Computed values

At the PBEsol+D3(BJ) level, Ga5AlP4Sb2 [Pmm2] (remark: doubtful) shows a conduction-band effective mass of 0.10 m_e.
At the PBEsol level, Ba₄Sr₂ZrO₈ [#139] shows a conduction-band effective mass of 0.62 m_e.
According to PBEsol, ordered Cd₀.₈Zn₀.₂S₀.₈Se₀.₂ [#160] has a conduction-band effective mass of 0.11 m_e.
According to optB88-vdW, Na₂N₃Br [#127] has a conduction-band effective mass of 0.58 m_e.
At the HLE17 level, SnSi₃CGe₃ [#25] shows a conduction-band effective mass of 0.09 m_e.
According to r2SCAN, Ag₂AuTlTiTe₄ [#111] has a conduction-band effective mass of 1.51 m_e.
At the PBEsol level, Zn4P2IBr [I-4] shows a conduction-band effective mass of 0.16 m_e.
According to mBEEF, KCaAs [P4/nmm] has a conduction-band effective mass of 0.29 m_e.